DFT results

formula & symmetry & method & result & lab value \\
\hline
CsAuI4 & P21/c & r2SCAN+rVV10 & ρ$_{calc}$ 5.43 g cm⁻³; E$_{compound}$ − E$_{competing}$ phases 17 meV atom⁻¹; cohesive energy of the solid 2.40 eV/atom & - \\
Na$_{3}$PbCl$_{6}$ & P2$_{1}$/c & r2SCAN+rVV10 & ρ$_{calc}$ 3.27 g cm⁻³; E$_{compound}$ − E$_{competing}$ phases 67 meV atom⁻¹; cohesive energy of the solid 3.12 eV/atom & - \\
WReB$_{4}$ & P-6m2 & PBE & ρ$_{calc}$ 12.20 g cm⁻³; E$_{compound}$ − E$_{competing}$ phases 0 meV atom⁻¹; cohesive energy of the solid 7.26 eV/atom; N(E$_{F}$) 0.27 per eV per atom & - \\
Cm$_{3}$NiPd$_{2}$ & Cmcm & r²SCAN & ρ$_{calc}$ 12.58 g cm⁻³; E$_{compound}$ − E$_{competing}$ phases 7 meV atom⁻¹; cohesive energy of the solid 4.67 eV/atom; N(E$_{F}$) 0.60 per eV per atom & - \\
MgXeF4 & P4/mmm & PBE & ρ$_{calc}$ 2.87 g cm⁻³; E$_{compound}$ − E$_{competing}$ phases 239 meV atom⁻¹; cohesive energy of the solid 2.84 eV/atom; N(E$_{F}$) 0.16 per eV per atom & - \\
Mn9O10 & P2 & r2SCAN+U & ρ$_{calc}$ 4.23 g cm⁻³; E$_{compound}$ − E$_{competing}$ phases 147 meV atom⁻¹ & - \\
CuCl$_{2}$ & C2/c & r2SCAN+rVV10 & ρ$_{calc}$ 3.67 g cm⁻³; E$_{compound}$ − E$_{competing}$ phases 30 meV atom⁻¹; cohesive energy of the solid 3.02 eV/atom & CuCl2 (C2/m): cohesive energy = 192.4 kcal/mol (298 K); CuCl2 (monoclinic, C2/m): density = 3.4 g/cm³ (298 K) \\
RbCrBrCl$_{2}$ & Ibam & r2SCAN+U+rVV10 & ρ$_{calc}$ 3.70 g cm⁻³; N(E$_{F}$) 0.085 per eV per atom & - \\
CaPd$_{5}$SiAs$_{2}$ & Cmcm & r2SCAN+rVV10 & ρ$_{calc}$ 7.91 g cm⁻³; E$_{compound}$ − E$_{competing}$ phases 128 meV atom⁻¹; cohesive energy of the solid 4.55 eV/atom; N(E$_{F}$) 0.42 per eV per atom & - \\
Gd(OH)$_{2}$Cl & P2$_{1}$/m & r²SCAN & ρ$_{calc}$ 5.19 g cm⁻³; E$_{compound}$ − E$_{competing}$ phases -48 meV atom⁻¹; cohesive energy of the solid 4.88 eV/atom & - \\
Cs$_{2}$Tl$_{5}$SbF$_{10}$ & P1 & r2SCAN+rVV10 & ρ$_{calc}$ 6.78 g cm⁻³; cohesive energy of the solid 3.66 eV/atom & - \\
Li$_{6}$Cd$_{3}$As$_{4}$ & Pmm2 & r²SCAN & ρ$_{calc}$ 4.60 g cm⁻³; E$_{compound}$ − E$_{competing}$ phases 19 meV atom⁻¹; cohesive energy of the solid 2.50 eV/atom & - \\
ZnMo$_{6}$S$_{8}$ & P-1 & r²SCAN & ρ$_{calc}$ 5.16 g cm⁻³; E$_{compound}$ − E$_{competing}$ phases 47 meV atom⁻¹; cohesive energy of the solid 4.69 eV/atom; N(E$_{F}$) 0.24 per eV per atom & - \\
NaYI2Br2 & P2/m & PBE & ρ$_{calc}$ 2.68 g cm⁻³; E$_{compound}$ − E$_{competing}$ phases 24 meV atom⁻¹; cohesive energy of the solid 3.36 eV/atom & - \\
CaSiS$_{3}$ & P2$_{1}$2$_{1}$2$_{1}$ & r2SCAN+rVV10 & ρ$_{calc}$ 2.51 g cm⁻³; E$_{compound}$ − E$_{competing}$ phases 58 meV atom⁻¹; cohesive energy of the solid 4.66 eV/atom & - \\
Na$_{2}$Cu$_{6}$S$_{5}$ & I-4m2 & r²SCAN & ρ$_{calc}$ 4.61 g cm⁻³; E$_{compound}$ − E$_{competing}$ phases 57 meV atom⁻¹; cohesive energy of the solid 3.59 eV/atom; N(E$_{F}$) 0.51 per eV per atom & - \\
LaBS$_{3}$ & Pna2$_{1}$ & PBE & ρ$_{calc}$ 3.63 g cm⁻³; E$_{compound}$ − E$_{competing}$ phases 93 meV atom⁻¹; cohesive energy of the solid 5.18 eV/atom & - \\
β-InSe & - & r²SCAN & ρ$_{calc}$ 5.22 g cm⁻³; E$_{compound}$ − E$_{competing}$ phases -61 meV atom⁻¹; cohesive energy of the solid 3.14 eV/atom & density = 5.55 g/cm³ (hexagonal) \\
CoRh2GeO6 & R3 & r2SCAN+U & ρ$_{calc}$ 7.05 g cm⁻³ & - \\
Na2IrTeO6 & R3 & r²SCAN & ρ$_{calc}$ 6.05 g cm⁻³; E$_{compound}$ − E$_{competing}$ phases 24 meV atom⁻¹; cohesive energy of the solid 4.21 eV/atom & - \\
CsKRuO$_{4}$ & P-3m1 & r²SCAN & ρ$_{calc}$ 3.96 g cm⁻³; cohesive energy of the solid 4.20 eV/atom & - \\
Cu$_{2}$S & P42$_{1}$2 & r²SCAN & ρ$_{calc}$ 5.13 g cm⁻³; cohesive energy of the solid 3.77 eV/atom; N(E$_{F}$) 0.023 per eV per atom & Cu2S (chalcocite, P21/c): density = 5.8 g/cm³; Cu2S (phase not stated): cohesive energy = 3.55 eV per atom (heats of formation) \\
YTaOs$_{2}$ & Fm-3m & PBE & ρ$_{calc}$ 15.28 g cm⁻³; E$_{compound}$ − E$_{competing}$ phases 117 meV atom⁻¹; cohesive energy of the solid 7.47 eV/atom; N(E$_{F}$) 0.13 per eV per atom & - \\
PuMo2O7 & Cmc21 & r²SCAN & ρ$_{calc}$ 7.12 g cm⁻³; E$_{compound}$ − E$_{competing}$ phases 87 meV atom⁻¹; cohesive energy of the solid 5.90 eV/atom; N(E$_{F}$) 0.31 per eV per atom & - \\